crystal  symmetry  theory  result  observed
YAu2Si2  I4/mmm  GGA-PBE  total magnetic moment per atom 0.00 μB/atom  -
NiS  #160  r²SCAN  mass per unit volume 5.02 g/cc; formation energy ΔE_cp relative to the most competing phases 144 meV per atom; crystal binding energy relative to isolated atoms 4.15 eV per atom; density of states at the Fermi energy 0.49 per eV per atom  density = 5.374 g/cm³ (millerite, at STP), cohesive energy = 4.12 eV per atom (millerite)
La3SbO6  Cmc21  HSE  E_f -2.95 eV per atom  -
CsYZnTe3  #63  HSE  computed band-gap energy 2.11 eV  -